Simulation summary

Task: estimate the HSE06 hybrid DFT result for the (11-20) surface plane of Br6CaCsIn (space group P312) (10.8 Å thick layer).
Answer: calculated band gap 3.6 eV

Task: estimate the RPA@r2SCAN result for Al2Ga2MgO8Zn (space group Imm2) (remark: doubtful: it includes the strain energy of another functional's geometry).
Answer: formation energy per atom -2.7 eV/atom

Q: What does PBEsol+SOC give for the (11-20) surface plane of Cl2FrK (space group R-3m) (11.7 Å thick layer)?
A: The E_vac − E_CBM is 1.5 eV.

Q: What does DFT (PBEsol) give for Cs2H5N (space group Cm)?
A: The volume per atom is 20 Å3/atom.

Q: What does r2SCAN+SOC give for the (0001) surface plane of Mo4V (space group R-3m) (4.5 Å thick layer)?
A: The calculated band gap is 0.0 eV.

Task: estimate the SOGGA result for BaLa4N4Se4Sr3 (space group P1) (remark: doubtful: it includes the strain energy of another functional's geometry).
Answer: formation energy per atom -1.5 eV/atom

Task: estimate the r2SCAN+rVV10 result for a neutral H interstitial in Pd3Se8 (space group R-3) (44-atom cell, from the pure elements) (remark: doubtful: it includes the strain energy of another functional's geometry).
Answer: E_form 0.7 eV

Q: What does HSEsol give for the (100) surface plane of As2MnPdSr (space group I-4m2) (8.3 Å thick layer)?
A: The maximum spin magnetic moment on a single atom is 4.000 μB.

Task: estimate the r2SCAN+D3(BJ)-ATM result for the (010) surface plane of CdO2Zn (space group Pna2_1) (13.7 Å thick layer).
Answer: E_vac − E_VBM 6.0 eV

Q: What does r2SCAN+SOC give for substitutional Sn on the Al site (15-fold site) in Al8GeIr2 (space group C2/m) (doped with 12.5% tin)?
A: The electronic density of states near the Fermi level (within about 0.4 eV) is 0.189 states/eV per atom.

Q: What does HSE06 hybrid DFT give for the (001) surface plane of F6GaY (space group Fm-3m) (16.2 Å thick layer)?
A: The calculated smallest direct gap is 7.322 eV.

Q: What does PBEsol+D3 give for Ga5InS2Te4 (space group Cm) (remark: doubtful: it includes the strain energy of another functional's geometry)?
A: The formation energy per atom is -0.4 eV/atom.